Simulation summary

Ag2Au7Ge2 [Immm] by r2SCAN → formation energy 0.05 eV/atom